DFT results

compound  symmetry  system  method  remark  result
BaLa3Ag4  P4/mmm  -  PBEsol  -  DOS within ~0.4 eV of EF 0.992 states/eV per atom
ordered GaAs0.25Sb0.75  Cm  neutral gallium vacancy (site 4 of 6), 32-atom simulation cell  r²SCAN  -  average outward displacement of the defect's nearest neighbors -0.245 Å; maximum host-atom displacement 0.340 Å
MoNiAu2  P4mm  -  HSE12  -  DOS within ~0.2 eV of EF 0.515 states/eV per atom; Fermi-surface average of vF 5.385 10⁵ m/s
CdGePAs  Cc  (010) surface, 12.4 Å thin film  PBEsol+D3(BJ)  -  CBM depth below vacuum 4.37 eV
CaCdV2O7  C2  -  LDA  -  me* 1.85 m₀
stannite Cu2HgSiTe4  -  substitutional bismuth on the copper site, 1 of 8 replaced  HSE06  doubtful  energy of substitution 3.05 eV
W2C  P-31m  Mo substituting for W, 1 in 18  PET-OMat-S (machine-learned potential)  -  energy of substitution -0.27 eV
SrPdAl3  I4mm  -  r2SCAN+rVV10  -  DOS within ~0.2 eV of EF 0.416 states/eV per atom
Ag4Al  I4/m  -  r²SCAN  -  atomic volume 16.8 Å3/atom
FrRbK2Br2Cl2  P2/m  -  PET-MAD-S 1.6 (machine-learned potential)  -  G_Hill 8.33 GPa; E_VRH 20.98 GPa; highest phonon frequency at q = 0 for the cell used in the calculation 140.4 1/cm; excess enthalpy over a mechanical mixture of P2/m FrRbK2Cl4 and P2/m FrRbK2Br4 2.644 meV per atom; Poisson's ratio νH in the Hill approximation 0.259; longitudinal wave speed cL in a polycrystal 2.785 km/s
D019 Ti3In  P63/mmc  (10-10) surface, 10.1 Å thin film  LDA  -  workfunction 4.34 eV
Ba2TiSnO6  Fm-3m  -  r2SCAN+SOC  -  excess enthalpy over a mechanical mixture of P4mm BaTiO3 and P4mm BaSnO3 -3.868 meV per atom
CaCoTeO5  C2/c  -  HSE06  -  maximum local spin moment 2.584 Bohr magnetons
ZrCoGe  P4/nmm  (001) surface, 6.4 Å thin film  r2SCAN+SOC  -  workfunction 2.82 eV
Sc6Sn2Si  P-62m  (10-10) surface, 13.3 Å film  r²SCAN  -  workfunction 3.62 eV
YCo2Zn10  C2/m  neutral zinc vacancy (14-fold site), 26-atom simulation cell  SOGGA  -  DOS within ~0.4 eV of EF 0.536 states/eV per atom; DOS spin polarization near EF -21.90 %; total spin moment per cell 4.541 Bohr magnetons; maximum local spin moment 1.215 Bohr magnetons